compound	system	theory	remark	titanium 2p3/2 core-electron binding energy shift (ΔCEBE) from the same level in the substrate [eV]
clean C54-TiSi2(001)	surface Ti atom (bonded to 6 Si, and to O of the adsorbate; 0.1 Å below the adsorbate-free surface's top heavy atom) beside reacted Mo(CO)6 (split into C6MoO5 (on Si and Ti) and O (on Si and Ti)), coverage 0.64 per nm²	PBEsol ΔSCF on r²SCAN+rVV10 geometries	its lab check passed, but had no case like this; the thin slab distorts; the surface is metastable, as it has a lower form; other products may be lower	0.42
TiN(111) with a complete NH monolayer at the would-be N positions	surface Ti atom (bonded to 3 N, and to 3 O of the adsorbate; 1.0 Å above the adsorbate-free surface's top heavy atom) beside intact adsorbed O3, coverage 1.08 per nm²	PBEsol ΔSCF on r²SCAN+rVV10 geometries	its lab check passed, but had no case like this; an idealized termination; at best metastable, as a reacted form is lower; a bond of the surface opens	0.85
bare anatase TiO2(101)	Ti atom (bonded to 4 Cl, and to 2 O of the surface) of intact adsorbed TiCl4, coverage 0.86 per nm²	PBEsol ΔSCF on r²SCAN+rVV10 geometries	its lab check passed, but had no case like this; less sure for a transition metal in a compound	-0.04